DFT results

GdCo2S [P4mm] was studied in DFT (r2SCAN), where its largest atomic moment equals 7.15 μB, its magnetisation equals 0.79 T and its size of the spin polarisation at Fermi level equals 10 %. MnFe4F15 [C2/c] was studied in r2SCAN+U, where its volume equals 12.8 Å³ per atom. Within DFT (r2SCAN), Cm3NiPd2 [Pnma] is found to have an energy of formation of -0.63 eV per atom. Within r2SCAN+rVV10, LuYO2I2 [P4mm] is found to have a volume of 23.1 Å³ per atom.